Simulation summary

| crystal | case | theory | remark | result |
|---|---|---|---|---|
| interstitially incorporated Li in amorphous Ta39Al14N47 | geometry-optimized from the largest cavities, site average | RPBE on r2SCAN geometries | the same calculation in r2SCAN missed its lab check; a learned potential made the glass; other atoms move most in some hops; single hops understate the barrier to diffusion | activation energy of the lowest-barrier elementary jump 1.15 eV; E_sol at the TS of the minimum-barrier hop (vs. bulk Li) 1.00 eV |
| interstitially incorporated Ti in amorphous Ta39Al14N47 | geometry-optimized from the largest cavities, site average | PBEsol on r2SCAN geometries | the same calculation in r2SCAN missed its lab check; a learned potential made the glass; some hops end in hardly any well; single hops understate the barrier to diffusion | activation energy of the lowest-barrier elementary jump 1.67 eV; E_sol at the TS of the minimum-barrier hop (vs. bulk Ti) 1.24 eV |